Computed values

[r2SCAN+rVV10] rhombohedral Fe2Co3Ni2 [R3m], (11-20)-oriented surface, thickness t = 3.7 Å: total magnetic moment per atom = 1.93 Bohr magnetons per atom